Relaxed structures from a DFT study of a Ga vacancy near the interface of pseudomorphic Al0.25Ga0.75N on GaN(0001)

They can include metastable forms and reference structures, such as a clean host or a free molecule. Learned potentials proposed many of the starting structures, and made any amorphous part.

A periodic cell (Al20Ga139N160, charge +2, net moment 1 μB), relaxed in r2SCAN:
319
Lattice="12.7344 0 0 0 11.0283 0 0 0 25.7721" pbc="T T T"
N 3.164 1.836 0.673
N 6.332 1.832 0.729
N 9.519 1.835 0.661
N 12.699 1.845 0.702
N 1.579 4.581 0.726
N 4.746 4.579 0.735
N 7.93 4.588 0.714
N 11.117 4.589 0.706
N 3.166 7.338 0.718
N 6.341 7.344 0.674
N 9.526 7.349 0.708
N 12.713 7.331 0.663
N 4.76 10.115 0.726
N 7.935 10.106 0.711
N 11.106 10.106 0.7
N 1.57 10.106 0.76
Ga 7.936 0.919 1.33
Ga 11.103 0.924 1.32
Ga 1.563 0.964 1.288
Ga 9.524 3.665 1.327
Ga 12.705 3.68 1.342
Ga 1.567 6.42 1.329
Ga 4.764 6.418 1.339
Ga 7.932 6.427 1.328
Ga 11.114 6.423 1.323
Ga 3.194 9.167 1.295
Ga 6.353 9.175 1.328
Ga 9.518 9.183 1.331
Ga 12.673 9.158 1.266
Ga 4.738 0.927 1.358
Ga 3.16 3.652 1.367
Ga 6.346 3.67 1.351
N 1.535 0.932 3.294
N 4.707 0.923 3.349
N 7.917 0.917 3.292
N 11.098 0.913 3.268
N 6.336 3.671 3.311
N 9.523 3.67 3.288
N 12.709 3.683 3.284
N 1.571 6.425 3.299
N 4.745 6.413 3.31
N 7.932 6.428 3.292
N 11.117 6.434 3.286
N 3.17 9.18 3.315
N 6.338 9.175 3.295
N 9.52 9.184 3.291
N 12.684 9.167 3.283
N 3.145 3.612 3.362
Ga 1.55 10.11 3.5
Ga 6.334 1.838 3.934
Ga 9.517 1.836 3.927
Ga 1.558 4.578 3.937
Ga 4.74 4.565 3.945
Ga 7.936 4.589 3.926
Ga 11.115 4.589 3.92
Ga 3.158 7.33 3.921
Ga 6.345 7.335 3.927
Ga 9.523 7.348 3.918
Ga 12.708 7.326 3.907
Ga 4.772 10.11 3.922
Ga 7.932 10.11 3.911
Ga 11.095 10.124 3.894
Ga 3.092 1.777 4.027
Ga 12.662 1.853 3.977
N 12.609 1.912 5.84
N 6.324 1.84 5.893
N 9.499 1.837 5.879
N 4.716 4.543 5.907
N 1.573 4.61 5.893
N 7.932 4.593 5.885
N 11.111 4.628 5.873
N 6.343 7.335 5.889
N 0 7.366 5.873
N 3.157 7.374 5.888
N 9.529 7.369 5.881
N 4.798 10.114 5.883
N 7.938 10.121 5.873
N 11.112 10.128 5.855
N 3.026 1.683 6.154
Ga 7.94 0.931 6.528
Ga 11.151 0.968 6.492
Ga 6.352 3.674 6.539
Ga 9.537 3.673 6.508
Ga 12.706 3.657 6.489
Ga 1.578 6.429 6.545
Ga 4.775 6.385 6.534
Ga 7.95 6.422 6.525
Ga 11.094 6.415 6.524
Ga 6.406 9.165 6.532
Ga 9.498 9.199 6.521
Ga 4.81 0.894 6.591
Ga 3.105 3.664 6.595
Ga 3.43 9.089 6.634
Ga 12.438 9.064 6.612
N 2.12 0.738 6.8
N 1.814 0.945 8.201
N 11.178 0.927 8.449
N 4.846 0.919 8.514
N 7.992 0.926 8.477
N 0.024 3.708 8.453
N 3.207 3.714 8.518
N 6.385 3.687 8.489
N 9.569 3.689 8.464
N 4.79 6.446 8.478
N 7.975 6.443 8.474
N 1.607 6.45 8.482
N 11.162 6.457 8.47
N 0.032 9.222 8.454
N 3.229 9.187 8.497
N 6.392 9.194 8.477
N 9.575 9.203 8.469
Ga 0.042 1.865 8.988
Ga 3.291 1.889 9.13
Ga 6.427 1.856 9.147
Ga 9.584 1.856 9.108
Ga 1.6 4.61 9.138
Ga 4.809 4.617 9.144
Ga 7.984 4.606 9.123
Ga 11.156 4.605 9.111
Ga 0.02 7.348 9.137
Ga 6.39 7.357 9.129
Ga 9.563 7.362 9.125
Ga 1.642 10.142 9.053
Ga 7.983 10.124 9.13
Ga 11.144 10.149 9.13
Ga 3.2 7.329 9.154
Ga 4.837 10.127 9.168
N 0.058 1.832 10.969
N 1.616 10.139 10.998
N 3.213 1.847 11.053
N 6.399 1.848 11.086
N 9.583 1.848 11.053
N 1.614 4.612 11.075
N 4.797 4.61 11.084
N 7.984 4.606 11.07
N 11.164 4.606 11.058
N 0.021 7.37 11.063
N 3.201 7.36 11.082
N 6.386 7.361 11.069
N 9.571 7.36 11.068
N 4.804 10.118 11.09
N 7.979 10.119 11.073
N 11.168 10.12 11.059
Ga 1.62 0.935 11.7
Ga 4.806 0.933 11.73
Ga 7.995 0.929 11.724
Ga 11.183 0.939 11.684
Ga 0.023 3.672 11.677
Ga 3.204 3.69 11.722
Ga 6.394 3.689 11.719
Ga 9.573 3.684 11.713
Ga 1.606 6.444 11.731
Ga 4.8 6.445 11.734
Ga 7.978 6.441 11.722
Ga 11.161 6.441 11.717
Ga 0.027 9.21 11.701
Ga 3.199 9.206 11.701
Ga 6.397 9.192 11.734
Ga 9.572 9.198 11.71
N 1.64 0.944 13.649
N 11.138 0.949 13.641
N 0.015 3.674 13.622
N 3.193 9.202 13.637
N 9.569 9.199 13.645
N 4.761 0.946 13.673
N 8.011 0.944 13.672
N 3.198 3.647 13.668
N 9.567 3.648 13.664
N 6.383 3.685 13.655
N 1.574 6.459 13.673
N 4.82 6.461 13.679
N 7.943 6.459 13.672
N 11.191 6.459 13.665
N 0.022 9.167 13.651
N 6.384 9.162 13.678
Ga 0.018 1.845 14.287
Al 3.198 1.845 14.279
Ga 6.387 1.847 14.298
Al 9.573 1.846 14.272
Ga 1.601 4.598 14.289
Ga 4.79 4.602 14.3
Ga 7.976 4.602 14.297
Ga 11.161 4.599 14.285
Al 0.013 7.363 14.277
Ga 3.196 7.363 14.297
Al 6.383 7.359 14.289
Ga 9.567 7.36 14.295
Ga 1.606 10.12 14.293
Ga 4.788 10.116 14.296
Ga 7.978 10.117 14.299
Ga 11.162 10.122 14.283
N 3.19 1.842 16.168
N 9.564 1.842 16.163
N 0.01 1.878 16.237
N 6.376 1.878 16.247
N 1.567 4.582 16.239
N 4.812 4.582 16.248
N 7.937 4.582 16.246
N 11.184 4.582 16.237
N 0.008 7.361 16.166
N 3.19 7.395 16.245
N 6.375 7.356 16.176
N 9.56 7.393 16.244
N 1.631 10.098 16.241
N 4.75 10.095 16.245
N 7.998 10.096 16.247
N 11.122 10.098 16.235
Al 0.007 3.68 16.846
Al 6.374 3.681 16.85
Ga 9.56 3.673 16.849
Ga 11.157 6.441 16.849
Al 9.56 9.196 16.846
Ga 1.605 0.928 16.854
Ga 4.776 0.927 16.854
Ga 7.976 0.928 16.852
Ga 11.146 0.927 16.851
Ga 3.189 3.673 16.853
Ga 1.591 6.442 16.851
Ga 4.787 6.442 16.856
Ga 7.961 6.441 16.855
Ga 0.007 9.19 16.852
Al 3.189 9.196 16.851
Ga 6.374 9.188 16.855
N 0 3.677 18.736
N 6.367 3.679 18.739
N 3.182 9.193 18.742
N 9.552 9.193 18.737
N 1.624 0.94 18.809
N 4.741 0.94 18.809
N 7.992 0.941 18.806
N 11.111 0.94 18.806
N 3.183 3.639 18.808
N 9.551 3.64 18.805
N 1.559 6.455 18.807
N 4.807 6.455 18.811
N 7.926 6.455 18.809
N 11.177 6.454 18.805
N 0.001 9.155 18.808
N 6.366 9.155 18.81
Ga 0 1.847 19.412
Al 3.182 1.84 19.413
Ga 6.367 1.847 19.411
Al 9.55 1.84 19.408
Ga 1.585 4.594 19.41
Ga 4.78 4.593 19.412
Ga 7.952 4.593 19.411
Ga 11.148 4.593 19.409
Al -0.001 7.354 19.41
Ga 3.182 7.361 19.415
Al 6.366 7.354 19.412
Ga 9.55 7.361 19.409
Ga 1.597 10.108 19.415
Ga 4.768 10.108 19.415
Ga 7.964 10.109 19.41
Ga 11.137 10.108 19.411
N 3.175 1.837 21.305
N 9.541 1.838 21.299
N 6.358 7.351 21.304
N 12.728 7.352 21.303
N 6.358 1.876 21.372
N 12.728 1.875 21.374
N 1.552 4.575 21.37
N 4.8 4.575 21.373
N 7.916 4.575 21.372
N 11.167 4.575 21.368
N 3.176 7.39 21.378
N 9.542 7.389 21.369
N 1.617 10.09 21.378
N 4.733 10.089 21.377
N 7.982 10.091 21.37
N 11.103 10.089 21.373
Ga 1.59 0.922 21.973
Ga 4.761 0.923 21.97
Ga 7.954 0.923 21.969
Ga 11.125 0.923 21.964
Ga 3.175 3.669 21.97
Al 6.357 3.675 21.975
Ga 9.54 3.669 21.966
Al 12.726 3.678 21.969
Ga 1.578 6.433 21.969
Ga 4.774 6.433 21.972
Ga 7.943 6.435 21.968
Ga 11.138 6.435 21.964
Al 3.175 9.19 21.979
Ga 6.358 9.181 21.97
Al 9.539 9.188 21.967
Ga 12.726 9.182 21.971
N 1.61 0.935 23.944
N 4.724 0.937 23.935
N 7.972 0.937 23.933
N 11.087 0.939 23.926
N 3.169 3.632 23.934
N 9.532 3.634 23.928
N 6.347 3.672 23.875
N 12.72 3.678 23.867
N 1.544 6.445 23.935
N 4.795 6.444 23.938
N 7.907 6.449 23.931
N 11.16 6.45 23.926
N 6.349 9.146 23.936
N 12.721 9.147 23.943
N 3.168 9.188 23.886
N 9.531 9.186 23.864
Al 3.171 1.838 24.534
Ga 6.348 1.839 24.534
Al 9.528 1.838 24.531
Ga 12.709 1.845 24.513
Ga 1.576 4.584 24.531
Ga 4.76 4.585 24.537
Ga 7.937 4.589 24.526
Ga 11.126 4.59 24.52
Ga 3.17 7.344 24.521
Al 6.35 7.346 24.538
Al 12.717 7.339 24.525
Ga 9.532 7.352 24.52
Ga 1.578 10.106 24.527
Ga 4.763 10.111 24.525
Ga 7.944 10.106 24.522
Ga 11.113 10.108 24.509

A periodic cell (Al20Ga139N160, charge +2, net moment 1 μB), relaxed in r2SCAN:
319
Lattice="12.7344 0 0 0 11.0283 0 0 0 25.7721" pbc="T T T"
N 3.182 1.839 0.666
N 6.367 1.842 0.708
N 9.547 1.84 0.662
N 12.731 1.842 0.711
N 1.589 4.599 0.704
N 4.777 4.596 0.708
N 7.955 4.595 0.71
N 11.14 4.597 0.706
N 3.183 7.353 0.707
N 6.366 7.353 0.665
N 9.548 7.355 0.709
N 12.732 7.351 0.662
N 1.592 10.108 0.711
N 4.775 10.108 0.704
N 7.959 10.109 0.709
N 11.136 10.108 0.704
Ga 1.595 0.923 1.314
Ga 4.775 0.92 1.321
Ga 7.964 0.922 1.33
Ga 11.131 0.92 1.32
Ga -0.001 3.684 1.331
Ga 3.183 3.677 1.321
Ga 6.368 3.677 1.343
Ga 9.55 3.671 1.331
Ga 1.587 6.439 1.33
Ga 4.782 6.437 1.33
Ga 7.954 6.436 1.331
Ga 11.146 6.438 1.33
Ga 3.189 9.188 1.331
Ga 6.369 9.184 1.33
Ga 9.549 9.19 1.342
Ga 12.729 9.182 1.32
N 1.589 0.922 3.297
N 4.773 0.917 3.28
N 7.957 0.92 3.289
N 11.133 0.917 3.278
N -0.001 3.686 3.285
N 3.178 3.681 3.281
N 6.363 3.676 3.298
N 9.549 3.674 3.29
N 1.588 6.44 3.291
N 4.775 6.435 3.289
N 7.955 6.434 3.29
N 11.141 6.437 3.289
N 3.188 9.191 3.285
N 6.365 9.188 3.289
N 9.547 9.191 3.296
N 12.725 9.189 3.278
Ga 3.18 1.839 3.889
Ga 6.364 1.837 3.923
Ga 9.546 1.839 3.925
Ga 12.727 1.842 3.881
Ga 1.589 4.601 3.921
Ga 4.771 4.597 3.923
Ga 7.956 4.595 3.926
Ga 11.138 4.599 3.922
Ga 3.183 7.353 3.922
Ga 6.366 7.351 3.928
Ga 9.546 7.351 3.925
Ga 12.729 7.355 3.926
Ga 1.589 10.108 3.881
Ga 4.776 10.109 3.921
Ga 7.955 10.11 3.925
Ga 11.137 10.11 3.921
N 3.373 1.951 5.815
N 12.53 1.961 5.806
N 1.593 9.877 5.806
N 6.37 1.838 5.882
N 9.541 1.84 5.883
N 1.59 4.61 5.883
N 4.777 4.6 5.882
N 7.956 4.594 5.883
N 11.134 4.605 5.881
N 3.189 7.347 5.882
N 6.369 7.351 5.884
N 9.545 7.352 5.882
N 12.727 7.351 5.884
N 4.784 10.105 5.883
N 7.957 10.109 5.882
N 11.132 10.107 5.882
Ga 4.808 0.887 6.55
Ga 7.957 0.912 6.528
Ga 11.108 0.89 6.548
Ga 0.005 3.727 6.547
Ga 3.172 3.725 6.549
Ga 6.368 3.676 6.526
Ga 9.546 3.678 6.525
Ga 1.591 6.449 6.528
Ga 4.785 6.436 6.529
Ga 7.958 6.429 6.525
Ga 11.13 6.439 6.528
Ga 3.229 9.177 6.548
Ga 6.378 9.183 6.528
Ga 9.539 9.184 6.527
Ga 12.688 9.181 6.548
N 4.783 0.915 8.485
N 7.958 0.918 8.477
N 11.133 0.916 8.483
N 3.183 3.689 8.485
N 6.366 3.676 8.479
N 9.549 3.677 8.476
N 12.732 3.69 8.486
N 1.591 6.436 8.479
N 4.777 6.435 8.478
N 7.958 6.434 8.477
N 11.137 6.437 8.477
N 3.192 9.186 8.486
N 6.367 9.191 8.479
N 9.549 9.192 8.48
N 12.725 9.188 8.484
N 1.593 0.922 8.726
Ga 6.376 1.841 9.128
Ga 9.54 1.842 9.124
Ga 3.228 1.865 9.129
Ga 12.69 1.865 9.127
Ga 1.591 4.603 9.137
Ga 4.784 4.604 9.128
Ga 7.959 4.598 9.122
Ga 11.129 4.605 9.127
Ga 3.187 7.342 9.129
Ga 12.728 7.344 9.126
Ga 6.37 7.353 9.123
Ga 9.545 7.353 9.125
Ga 1.591 10.061 9.128
Ga 4.782 10.107 9.138
Ga 7.957 10.109 9.126
Ga 11.136 10.108 9.137
N 3.191 1.844 11.078
N 6.369 1.837 11.075
N 9.549 1.84 11.069
N 12.727 1.841 11.08
N 1.594 4.599 11.08
N 4.774 4.599 11.075
N 7.961 4.597 11.072
N 11.138 4.599 11.075
N 3.184 7.349 11.076
N 6.367 7.354 11.069
N 9.549 7.351 11.074
N 12.733 7.352 11.07
N 1.589 10.104 11.081
N 4.779 10.111 11.081
N 7.956 10.112 11.075
N 11.143 10.112 11.08
Ga 1.594 0.922 11.716
Ga 4.781 0.919 11.727
Ga 7.961 0.92 11.722
Ga 11.135 0.919 11.725
Ga 3.186 3.683 11.726
Ga 6.369 3.678 11.71
Ga 9.549 3.676 11.721
Ga 12.732 3.684 11.714
Ga 1.59 6.438 11.725
Ga 4.78 6.436 11.723
Ga 7.957 6.434 11.72
Ga 11.141 6.436 11.722
Ga 3.189 9.187 11.715
Ga 6.37 9.187 11.723
Ga 9.548 9.19 11.712
Ga 12.729 9.186 11.726
N 1.622 0.938 13.67
N 4.745 0.938 13.677
N 7.989 0.938 13.675
N 11.111 0.938 13.676
N 3.183 3.642 13.677
N 9.55 3.641 13.674
N 6.366 3.677 13.651
N 12.733 3.678 13.653
N 1.56 6.453 13.676
N 4.806 6.452 13.675
N 7.927 6.452 13.674
N 11.172 6.452 13.675
N -0.001 9.155 13.676
N 3.183 9.191 13.653
N 6.367 9.155 13.676
N 9.549 9.191 13.652
Ga -0.001 1.839 14.295
Al 3.183 1.839 14.282
Ga 6.367 1.84 14.297
Al 9.549 1.84 14.283
Ga 1.59 4.597 14.297
Ga 4.776 4.596 14.297
Ga 7.958 4.596 14.295
Ga 11.14 4.596 14.296
Ga 3.183 7.352 14.297
Al 6.367 7.353 14.283
Ga 9.549 7.353 14.296
Al 12.733 7.352 14.284
Ga 1.591 10.111 14.295
Ga 4.775 10.109 14.297
Ga 7.958 10.11 14.297
Ga 11.14 10.11 14.297
N 3.183 1.839 16.172
N 9.55 1.839 16.173
N 0 1.874 16.247
N 6.367 1.874 16.248
N 1.561 4.578 16.248
N 4.806 4.578 16.248
N 7.928 4.578 16.247
N 11.173 4.578 16.248
N 0 7.353 16.174
N 3.183 7.388 16.248
N 6.367 7.353 16.173
N 9.55 7.388 16.248
N 1.622 10.093 16.247
N 4.744 10.092 16.248
N 7.989 10.092 16.248
N 11.111 10.092 16.248
Al 0 3.676 16.848
Al 6.367 3.677 16.849
Al 3.183 9.191 16.849
Al 9.551 9.191 16.849
Ga 1.598 0.923 16.853
Ga 4.769 0.923 16.853
Ga 7.965 0.923 16.853
Ga 11.137 0.923 16.853
Ga 3.184 3.669 16.853
Ga 9.55 3.67 16.853
Ga 1.586 6.437 16.854
Ga 4.782 6.437 16.853
Ga 7.953 6.437 16.853
Ga 11.148 6.437 16.853
Ga 0 9.184 16.853
Ga 6.367 9.183 16.853
N 6.366 3.677 18.739
N 12.733 3.677 18.739
N 3.182 9.191 18.739
N 9.55 9.191 18.739
N 1.623 0.939 18.808
N 4.741 0.939 18.808
N 7.99 0.939 18.808
N 11.109 0.939 18.808
N 3.182 3.639 18.808
N 9.549 3.639 18.808
N 1.558 6.452 18.809
N 4.807 6.453 18.808
N 7.925 6.453 18.808
N 11.174 6.453 18.808
N -0.001 9.153 18.808
N 6.366 9.153 18.808
Al 3.182 1.838 19.41
Ga 6.365 1.845 19.41
Al 9.549 1.839 19.409
Ga 12.733 1.845 19.411
Ga 1.585 4.592 19.41
Ga 4.779 4.592 19.41
Ga 7.952 4.593 19.41
Ga 11.146 4.592 19.41
Ga 3.182 7.359 19.41
Al 6.366 7.352 19.409
Ga 9.549 7.359 19.41
Al 12.733 7.353 19.409
Ga 1.596 10.107 19.41
Ga 4.768 10.107 19.41
Ga 7.963 10.106 19.41
Ga 11.135 10.107 19.41
N 3.183 1.839 21.3
N 9.55 1.839 21.299
N -0.001 7.353 21.299
N 6.367 7.352 21.299
N -0.001 1.876 21.37
N 6.366 1.876 21.369
N 1.558 4.577 21.369
N 4.807 4.577 21.369
N 7.925 4.577 21.369
N 11.174 4.577 21.369
N 3.183 7.391 21.369
N 9.55 7.39 21.369
N 1.624 10.091 21.37
N 4.742 10.091 21.369
N 7.991 10.091 21.368
N 11.109 10.091 21.369
Ga 1.598 0.923 21.968
Ga 4.769 0.923 21.968
Ga 7.965 0.923 21.967
Ga 11.136 0.923 21.968
Al -0.001 3.677 21.969
Ga 3.184 3.669 21.968
Al 6.367 3.676 21.969
Ga 9.55 3.67 21.967
Ga 1.586 6.438 21.967
Ga 4.782 6.437 21.967
Ga 7.953 6.437 21.969
Ga 11.148 6.437 21.967
Ga 0 9.183 21.967
Al 3.184 9.19 21.969
Ga 6.368 9.183 21.967
Al 9.55 9.19 21.968
N 1.624 0.94 23.93
N 4.739 0.94 23.928
N 7.991 0.939 23.927
N 11.105 0.94 23.928
N 3.182 3.637 23.928
N 9.547 3.637 23.927
N 6.365 3.677 23.865
N 12.731 3.677 23.865
N 1.555 6.455 23.926
N 4.808 6.454 23.927
N 7.922 6.453 23.928
N 11.174 6.455 23.927
N 3.181 9.191 23.865
N 6.366 9.15 23.927
N 9.547 9.19 23.864
N 12.732 9.151 23.928
Al 3.182 1.839 24.532
Ga 6.365 1.843 24.523
Al 9.546 1.839 24.532
Ga 12.73 1.843 24.522
Ga 1.586 4.596 24.52
Ga 4.777 4.594 24.523
Ga 7.953 4.594 24.525
Ga 11.141 4.595 24.522
Ga 3.181 7.355 24.522
Al 6.365 7.352 24.534
Ga 9.547 7.356 24.524
Al 12.731 7.352 24.532
Ga 1.592 10.107 24.522
Ga 4.771 10.107 24.52
Ga 7.96 10.107 24.524
Ga 11.135 10.107 24.52

A periodic cell (Al20Ga139N160, net moment 3 μB), relaxed in r2SCAN:
319
Lattice="12.7344 0 0 0 11.0283 0 0 0 25.7721" pbc="T T T"
N 3.183 1.839 0.664
N 6.367 1.841 0.712
N 9.549 1.839 0.666
N 12.732 1.841 0.709
N 1.589 4.597 0.709
N 4.777 4.595 0.712
N 7.956 4.593 0.715
N 11.142 4.595 0.712
N 3.183 7.354 0.711
N 6.366 7.352 0.668
N 9.549 7.354 0.713
N 12.733 7.352 0.666
N 1.592 10.108 0.709
N 4.774 10.108 0.708
N 7.959 10.109 0.713
N 11.138 10.108 0.708
Ga 1.595 0.923 1.326
Ga 4.77 0.921 1.333
Ga 7.963 0.922 1.339
Ga 11.135 0.921 1.333
Ga -0.001 3.679 1.345
Ga 3.181 3.673 1.333
Ga 9.55 3.67 1.34
Ga 1.585 6.438 1.339
Ga 4.779 6.437 1.339
Ga 7.952 6.435 1.339
Ga 11.146 6.436 1.339
Ga 3.184 9.191 1.345
Ga 6.366 9.184 1.338
Ga 9.549 9.19 1.349
Ga 12.731 9.185 1.333
Ga 6.365 3.676 1.352
N 1.592 0.922 3.287
N 4.772 0.917 3.286
N 7.959 0.92 3.295
N 11.139 0.917 3.286
N 0.002 3.679 3.294
N 3.178 3.677 3.286
N 6.363 3.675 3.304
N 9.551 3.672 3.297
N 1.588 6.44 3.296
N 4.774 6.435 3.295
N 7.955 6.432 3.295
N 11.144 6.434 3.295
N 3.185 9.194 3.293
N 6.366 9.187 3.294
N 9.549 9.189 3.301
N 12.73 9.191 3.286
Ga 0.008 1.833 3.922
Ga 3.172 1.834 3.924
Ga 6.362 1.834 3.933
Ga 9.553 1.835 3.937
Ga 1.591 4.599 3.93
Ga 4.769 4.594 3.933
Ga 7.958 4.592 3.933
Ga 11.145 4.594 3.934
Ga 9.549 7.35 3.931
Ga 3.182 7.358 3.933
Ga 6.366 7.351 3.935
Ga 12.732 7.359 3.937
Ga 1.589 10.122 3.92
Ga 4.775 10.11 3.929
Ga 7.957 10.109 3.931
Ga 11.142 10.11 3.929
N 3.339 1.93 5.833
N 12.581 1.928 5.832
N 1.591 9.932 5.83
N 6.372 1.833 5.89
N 9.545 1.833 5.891
N 1.591 4.612 5.888
N 4.775 4.602 5.89
N 7.958 4.591 5.889
N 11.139 4.601 5.89
N 9.546 7.35 5.888
N 3.19 7.354 5.89
N 6.37 7.35 5.89
N 12.725 7.353 5.892
N 4.786 10.105 5.887
N 7.958 10.107 5.888
N 11.131 10.104 5.887
Ga 4.782 0.897 6.542
Ga 7.959 0.913 6.529
Ga 11.138 0.899 6.541
Ga 0.015 3.694 6.54
Ga 3.166 3.697 6.541
Ga 6.363 3.672 6.524
Ga 9.553 3.672 6.524
Ga 1.591 6.449 6.526
Ga 4.779 6.436 6.529
Ga 7.958 6.428 6.526
Ga 11.136 6.435 6.528
Ga 3.206 9.199 6.542
Ga 6.373 9.186 6.528
Ga 9.544 9.186 6.527
Ga 12.711 9.199 6.541
N 4.784 0.915 8.486
N 7.958 0.917 8.482
N 11.132 0.915 8.486
N 3.184 3.688 8.486
N 6.366 3.675 8.482
N 9.549 3.675 8.48
N 12.732 3.688 8.488
N 1.591 6.436 8.482
N 4.777 6.435 8.483
N 7.958 6.432 8.481
N 11.137 6.435 8.482
N 3.192 9.185 8.489
N 6.367 9.19 8.483
N 9.549 9.19 8.485
N 12.724 9.185 8.486
N 1.59 0.92 8.658
Ga 3.2 1.849 9.098
Ga 6.371 1.838 9.121
Ga 9.545 1.839 9.119
Ga 12.716 1.848 9.101
Ga 1.592 4.6 9.127
Ga 4.778 4.6 9.121
Ga 7.959 4.595 9.118
Ga 11.135 4.599 9.121
Ga 3.185 7.347 9.122
Ga 12.73 7.349 9.12
Ga 6.368 7.353 9.119
Ga 9.547 7.352 9.121
Ga 1.59 10.091 9.102
Ga 4.778 10.109 9.128
Ga 7.957 10.109 9.122
Ga 11.14 10.109 9.128
N 3.191 1.843 11.068
N 6.368 1.836 11.076
N 9.548 1.839 11.071
N 12.725 1.841 11.074
N 1.593 4.598 11.079
N 4.774 4.598 11.076
N 7.96 4.597 11.074
N 11.137 4.598 11.076
N 3.184 7.348 11.077
N 6.367 7.353 11.071
N 9.549 7.35 11.076
N 12.732 7.351 11.071
N 1.589 10.102 11.074
N 4.778 10.11 11.08
N 7.956 10.111 11.077
N 11.142 10.11 11.08
Ga 1.592 0.921 11.695
Ga 4.774 0.921 11.714
Ga 7.96 0.92 11.716
Ga 11.138 0.921 11.714
Ga 3.184 3.677 11.714
Ga 6.367 3.677 11.704
Ga 9.549 3.675 11.715
Ga 12.732 3.678 11.703
Ga 1.589 6.436 11.716
Ga 4.777 6.435 11.716
Ga 7.956 6.434 11.715
Ga 11.142 6.435 11.716
Ga 3.183 9.189 11.704
Ga 6.367 9.188 11.717
Ga 9.548 9.19 11.706
Ga 12.732 9.187 11.715
N 12.733 3.677 13.65
N 1.622 0.938 13.663
N 4.744 0.937 13.674
N 7.989 0.937 13.675
N 11.11 0.937 13.674
N 3.183 3.642 13.673
N 9.549 3.641 13.674
N 6.366 3.677 13.65
N 1.56 6.452 13.675
N 4.806 6.452 13.674
N 7.927 6.451 13.674
N 11.172 6.452 13.674
N 3.183 9.19 13.65
N 6.366 9.155 13.675
N 9.549 9.19 13.652
N 12.733 9.155 13.674
Ga 0.001 1.838 14.286
Al 3.181 1.838 14.273
Ga 6.366 1.839 14.29
Al 9.55 1.839 14.278
Ga 1.59 4.596 14.289
Ga 4.775 4.595 14.29
Ga 7.957 4.595 14.291
Ga 11.141 4.595 14.29
Al -0.001 7.353 14.278
Ga 3.183 7.353 14.291
Al 6.366 7.352 14.278
Ga 9.549 7.353 14.291
Ga 1.591 10.112 14.286
Ga 4.774 10.11 14.29
Ga 7.958 10.11 14.291
Ga 11.141 10.11 14.29
N 3.182 1.838 16.168
N 9.55 1.839 16.171
N -0.001 1.874 16.243
N 6.366 1.874 16.246
N 1.56 4.578 16.245
N 4.805 4.578 16.246
N 7.927 4.578 16.246
N 11.172 4.578 16.246
N -0.001 7.353 16.171
N 3.183 7.389 16.246
N 6.366 7.353 16.172
N 9.55 7.388 16.247
N 1.622 10.093 16.243
N 4.743 10.092 16.246
N 7.989 10.092 16.247
N 11.11 10.092 16.246
Ga 1.597 0.923 16.849
Ga 4.767 0.923 16.849
Ga 11.136 0.923 16.849
Ga 3.182 3.669 16.849
Al 6.366 3.677 16.846
Al 12.733 3.676 16.845
Ga 1.584 6.437 16.85
Ga -0.001 9.184 16.849
Al 3.182 9.191 16.845
Al 9.55 9.191 16.846
Ga 7.964 0.923 16.85
Ga 9.549 3.67 16.85
Ga 4.78 6.437 16.85
Ga 7.952 6.437 16.851
Ga 11.148 6.437 16.85
Ga 6.366 9.184 16.85
N 6.366 3.677 18.737
N 12.733 3.676 18.736
N 3.182 9.191 18.736
N 9.549 9.191 18.737
N 1.624 0.939 18.805
N 4.741 0.939 18.806
N 7.991 0.939 18.806
N 11.108 0.939 18.806
N 3.182 3.638 18.805
N 9.549 3.638 18.806
N 1.557 6.452 18.806
N 4.807 6.453 18.806
N 7.925 6.452 18.807
N 11.174 6.453 18.806
N -0.001 9.153 18.806
N 6.366 9.152 18.807
Ga -0.001 1.845 19.41
Al 3.182 1.839 19.409
Ga 6.366 1.845 19.411
Al 9.55 1.839 19.41
Ga 1.585 4.592 19.41
Ga 4.78 4.592 19.411
Ga 7.952 4.592 19.412
Ga 11.147 4.592 19.411
Al -0.001 7.353 19.409
Ga 3.182 7.359 19.41
Al 6.366 7.353 19.41
Ga 9.55 7.359 19.411
Ga 1.596 10.107 19.41
Ga 4.768 10.107 19.411
Ga 7.963 10.107 19.411
Ga 11.136 10.106 19.411
N 3.183 1.839 21.298
N 9.55 1.839 21.298
N 6.366 7.352 21.299
N 12.733 7.353 21.298
N 6.366 1.877 21.368
N 12.733 1.877 21.368
N 1.558 4.577 21.368
N 4.807 4.577 21.368
N 7.925 4.577 21.369
N 11.174 4.577 21.368
N 3.183 7.391 21.368
N 9.549 7.39 21.369
N 1.623 10.091 21.368
N 4.741 10.091 21.368
N 7.991 10.091 21.368
N 11.108 10.091 21.368
Ga 1.597 0.923 21.971
Ga 4.768 0.923 21.972
Ga 7.964 0.923 21.973
Ga 11.134 0.923 21.972
Ga 3.182 3.669 21.972
Al 6.366 3.677 21.974
Ga 9.549 3.669 21.973
Al 12.733 3.677 21.973
Ga 1.584 6.438 21.971
Ga 4.781 6.438 21.973
Ga 7.951 6.437 21.974
Ga 11.148 6.438 21.973
Al 3.182 9.191 21.972
Ga 6.366 9.183 21.972
Al 9.549 9.19 21.973
Ga 12.733 9.183 21.972
N 1.625 0.94 23.927
N 4.74 0.94 23.928
N 7.992 0.939 23.929
N 11.106 0.94 23.928
N 3.182 3.637 23.928
N 9.549 3.636 23.929
N 6.366 3.677 23.866
N 12.732 3.677 23.865
N 1.555 6.454 23.927
N 4.809 6.454 23.928
N 7.923 6.453 23.93
N 11.176 6.454 23.928
N 6.366 9.15 23.928
N 3.182 9.19 23.864
N 9.549 9.19 23.865
N 12.733 9.15 23.928
Al 3.183 1.839 24.538
Ga 6.367 1.843 24.532
Al 9.549 1.839 24.54
Ga 12.733 1.843 24.529
Ga 1.587 4.595 24.53
Ga 4.779 4.594 24.532
Ga 7.954 4.593 24.534
Ga 11.144 4.594 24.532
Ga 3.182 7.356 24.531
Al 6.366 7.352 24.541
Ga 9.549 7.357 24.533
Al 12.733 7.352 24.54
Ga 1.594 10.107 24.529
Ga 4.771 10.107 24.529
Ga 7.961 10.107 24.532
Ga 11.136 10.107 24.529
